Computed values

GaZn3Zr2 [Fmmm, no. 69] by r2SCAN meta-GGA => bulk modulus 118 GPa
C28H14I2N4S12 [P-1, no. 2] by r2SCAN+rVV10 => magnetic moment per atom 0.02 μ_B/atom
LaBiSe3 [Cmcm] by r2SCAN shifted to the HSE06 gap with spin–orbit coupling => refractive index n (λ → ∞) 3.64, optical permittivity ε_opt 13.2, index of refraction n for 589 nm light 4.34, Δn (long-wavelength limit) 0.253, birefringence Δn at 589 nm 0.955, direct optical absorption onset E_onset at 1 μm⁻¹ 0.71 eV
ordered Sr0.5Ca2.5Sb2 [C2/m, no. 12] by r2SCAN+rVV10 => calculated direct gap E_g^dir 0.64 eV, calculated E_g^SOC 0.49 eV
Cu10ScY [Pmmm, no. 47] by r2SCAN meta-GGA => NN Cu–Cu separation 2.43 Å, shortest Sc–Cu bond length 2.77 Å, shortest Y–Cu bond length 2.87 Å
Sc2YSe3 [Immm, no. 71] by r2SCAN meta-GGA => free-carrier plasma frequency 4.92 eV, root-mean-square Fermi velocity 6.05 ×10⁵ m/s, ρ·λ 12.9 ×10⁻¹⁶ Ω m², plasma frequency along the direction where it is lowest 3.79 eV, maximum Drude plasma frequency 5.71 eV, resistivity–mean free path product along the best axis 9.84 ×10⁻¹⁶ Ω m²
Bi2Ni3Se2 [R-3m, no. 166] by r2SCAN meta-GGA => formation energy from the elements -0.15 eV atom⁻¹
ZnPd3Ca3 [Cmcm, no. 63] by r2SCAN meta-GGA => ε″ (interband, 0.5 eV) 61, ε″ (interband, 0.75 eV) 51, ε″ (interband, 1 eV) 41, ε″ (interband, 1.25 eV) 23, ε″ (interband, 1.5 eV) 14, ε″ (interband, 2 eV) 8.1